DFT results

quartz (silica) (P3221), platinum-for-silicon substitution (Pt_Si) / DD-RSH-CAM / distance from the Pt atom to its nearest neighbour, O (charge +2): 1.74 Å / displacement of the Pt atom from the lattice site (charge +2): 0.22 Å / distance from the Pt atom to its nearest neighbour, O (charge +1): 1.80 Å / displacement of the Pt atom from the lattice site (charge +1): 0.17 Å / distance from the Pt atom to its nearest neighbour, O (charge 0): 1.88 Å / displacement of the Pt atom from the lattice site (charge 0): 0.01 Å
freestanding (010)-oriented ZrO2 thin film 6 cation layers thick, cut from the ferroelectric orthorhombic Pca2_1 phase, substitutions of 2 N for 3 O on both sides, 1 per 27 Å² cell on each, polar c-axis / r2SCAN on r2SCAN+rVV10 geometries (remark: not checked against measurements) / surface energy (mean of both faces, relative to the crystal and free NH3 and H2O at 0 K): 4.82 J/m2 / energy relative to the bulk monoclinic (P21/c) phase and free NH3 and H2O at 0 K: 1394.2 meV per cation / energy of the crystal that it was cut from relative to the bulk monoclinic (P21/c) phase: 50.0 meV per cation / energy change from the bare film (per 3 O replaced by 2 N, taking up NH3 and giving off H2O, negative if favorable): 4.949 eV / magnitude of the difference between its faces' vacuum levels: 0.00 eV
SiN:H (Si-rich, amorphous, H content 13 at.%, model Si52N56H16), reaction Si-H + H2O → Si-OH + H2 of one molecule with one Si-H bond, at one 1.49 Å bond picked for a low transition state and for a low product, with the attacked Si bonded to 2 H and 2 N, and the leaving H to 1 Si / r2SCAN on r2SCAN+rVV10 geometries (remark: barely checked against measurements; the glass is a bond-switching model; probably about 0.2 eV too low, to judge by coupled cluster on molecules) / transition-state energy (relative to the free gas and the empty glass): 1.14 eV / activation barrier (from the molecule's lowest state beside the bond): 1.42 eV
lanthanum-doped wurtzite Al0.83Sc0.17N (16.7% of cation sites), σ = 0, single SQS configuration, Al32Sc8La8N48 / HSE06 (remark: this method missed its lab check) / calculated band gap (counting any defect levels): 3.35 eV
isolated system of one neutral argon atom and one neutral platinum atom, CM-frame energies, classical scattering off the repulsive wall of the lowest electronic state found / scalar-relativistic Hartree-Fock (remark: not checked against measurements) / momentum-transfer cross section (at 100 eV): 4.27 Å² / momentum-transfer cross section (at 300 eV): 2.67 Å² / momentum-transfer cross section (at 1000 eV): 1.48 Å² / momentum-transfer cross section (at 3000 eV): 0.762 Å²
Cu monomer on Co(0001) with a quarter of the first-layer atoms replaced by Ru / r2SCAN+rVV10 (remark: not checked against measurements; the added element's arrangement is assumed) / hopping diffusion barrier in the easiest direction: 0.198 eV
PdAsS (P213), r2SCAN-optimized geometry / r2SCAN + SOC / product ρλ of resistivity and mean free path (constant mean free path): 21.7 ×10⁻¹⁶ Ω m²
gas-phase dissociative electron attachment e⁻ + Si(OMe)2 → Si(OMe) + OCH3⁻ / PBE0-D3(BJ)//ωB97X-D3(BJ) (remark: not checked against measurements) / thermochemical threshold energy at 0 K: 3.16 eV